First-principles data

crystal	system	theory	remark	result
additional N atom in a-Ti35Al15N50	single model, transition state limiting the easiest long-range path, neighbours Al (1.87 Å), Ti (1.91 Å), Ti (1.91 Å), Ti (2.19 Å), ZPE not included	r²SCAN	not checked against measurements; exchange with the host's own atoms wasn't searched, and may be easier; for H in metallic glasses such barriers are mostly above the measured ones; a learned potential made the glass	activation energy of permeation (per atom, from N2 gas) 0.67 eV; activation energy of diffusion 3.18 eV
a-HfO2-coated a-In2O3	In vacancy with added 3 H (charge +6; 3.0 Å into the amorphous In2O3 from the interface; nearest its centre are H at 0.9 Å, O at 1.0 Å and O at 2.0 Å) in a stack	PBEsol on HSE06 geometries	atoms' shifts narrowly missed their lab check; one small model of the interface; includes a wider rearrangement of the stack; an unsure alignment	initial-state O 1s binding-energy shift caused by the defect (one atom 1.0 Å from the defect's centre) 1.69 eV; initial-state O 1s binding-energy shift caused by the defect (one atom 2.0 Å from the defect's centre) 2.63 eV; initial-state In 3d binding-energy shift caused by the defect (one atom 2.1 Å from the defect's centre) 0.98 eV; initial-state O 1s binding-energy shift caused by the defect (one atom 2.2 Å from the defect's centre) 4.81 eV; initial-state O 1s binding-energy shift caused by the defect (one atom 2.3 Å from the defect's centre) 1.20 eV; initial-state O 1s binding-energy shift caused by the defect (one atom 2.8 Å from the defect's centre) 3.14 eV
Ni(PF3)4* → Ni(PF3)3* + PF3* on PF3-precovered (1.9 nm⁻²) Ni/Si-terminated NiSi(111)	A = 1.54 nm²	RPBE//rev-vdW-DF2	-	energy of the transition state relative to the gas-phase reactant 2.38 eV
hydroxylated anatase TiO2(001), with 4.7 terminal OH per nm²	C atom (in C11H18OTi; bonded to 3 C and Ti; one of 5 alike) of the adsorbed product of the step O-H* + O-Ti(C5Me5)(OMe)2* → (O)2Ti(C5Me5)(OMe)* + MeOH (earlier: Ti(C5Me5)(OMe)3 binds at O-H and loses OMe as MeOH), coverage 0.78 per nm²	PBEsol ΔSCF on r²SCAN+rVV10 geometries	not checked against measurements; the real surface's full reconstruction is left out; the product may have lower forms	core-level C 1s binding-energy shift (relative to C bonded to 3 C and Ti in gaseous Ti(C5Me5)(OMe)3) 0.24 eV
gaseous AlF3(OMe2)	name: (dimethyl ether)trifluoroaluminium	binary-encounter-Bethe (BEB) theory on G0W0 levels//ωB97X-D3(BJ)	not checked against measurements	total electron-impact ionization cross section at 15 eV 0.210 Å²; total electron-impact ionization cross section at 20 eV 2.36 Å²; total electron-impact ionization cross section at 30 eV 6.51 Å²; total electron-impact ionization cross section at 50 eV 10.7 Å²; total electron-impact ionization cross section at 70 eV 12.3 Å²; total electron-impact ionization cross section at 100 eV 12.7 Å²
gas-phase HBr activation by Rh(CH2CHCH2)(CO) through oxidative addition to yield RhH(CH2CHCH2)Br(CO)	-	ωB97X-D3(BJ)	-	Hirshfeld charge on the Rh in the first reactant 0.19 e; Br-H distance (reacting bond in the second reactant) 1.42 Å; Br-H Mayer bond order (reacting bond in the second reactant) 0.99; Hirshfeld charge on the Br in the second reactant -0.10 e
Al(acac)(CH3)2 adsorbed on Al/Cu-terminated θ-CuAl2(101)	acac: acetylacetonate	rev-vdW-DF2	this method missed its lab check	adsorption energy (negative if bound) -1.16 eV; formation energy (against Al(s), CH4(g), H2O(g) and H2(g)) 3.51 eV
BHI2 adsorbed on Mo(111)	-	optB88-vdW//rev-vdW-DF2	the same calculation in rev-vdW-DF2 missed its lab check on binding energies; some starts fell apart, so it may be short-lived	harmonic free energy of adsorption at 10 Pa (200 °C) 0.03 eV; harmonic free energy of adsorption at 10 Pa (300 °C) 0.28 eV; harmonic free energy of adsorption at 10 Pa (400 °C) 0.52 eV
a-Hf2Si2O5N2	one N2 molecule, most stable site in a single supercell, center 2.42 Å from the nearest unperturbed host atom, shortest guest–host distance d(N–O) = 2.57 Å	rev-vdW-DF2 on r²SCAN+rVV10 geometries	not checked against measurements; a learned potential made the glass	solution energy (from the free gas, negative if bound) 0.41 eV
a free-standing (-111) film of 6 cation layers cut from monoclinic (P21/c) HfO2	with 2 H2O taken up on each face, doped with 1 Si for Hf per 44 Å² cell, dopants in the outermost cation layer	r²SCAN on r²SCAN+rVV10 geometries	not checked against measurements; includes a lasting rearrangement of the host; sensitive to the arrangement of H	change on doping in the vacuum-level step (face near the dopants minus far face) 0.88 eV
gaseous CoOF	name: fluorooxocobalt	binary-encounter-Bethe (BEB) theory on G0W0 levels//ωB97X-D3(BJ)	not checked against measurements	electron-impact ionization rate coefficient (Maxwellian electrons, kT = 2 eV) 5.3e-17 m³/s; electron-impact ionization rate coefficient (Maxwellian electrons, kT = 3 eV) 6.1e-16 m³/s; electron-impact ionization rate coefficient (Maxwellian electrons, kT = 5 eV) 5.1e-15 m³/s; electron-impact ionization rate coefficient (Maxwellian electrons, kT = 10 eV) 3.2e-14 m³/s
cubic SrTiO3 (Pm-3m) with W at 6.25% of the Ti positions and a dopant density of 1.0 × 10²¹ /cm³	neutral dopants arranged periodically, fixed undoped r2SCAN cell, without spin-orbit interaction	LAK on r²SCAN geometries	not checked against measurements	shift on doping of the lowest level into which the conduction band edge splits -0.044 eV; spectral weight of the lowest level into which the conduction band edge splits 82 %; shift on doping of the second-lowest level into which the conduction band edge splits 0.202 eV; spectral weight of the second-lowest level into which the conduction band edge splits 16 %